- GaInO4Zn (R3m), Sc substitutional on Zn (Sc_Zn), ordered model, charge +1: r²SCAN on-site force constant of Sc (softest direction) 19.4 eV/Å², on-site force constant of Sc (intermediate direction) 20.1 eV/Å², on-site force constant of Sc (stiffest direction) 20.1 eV/Å²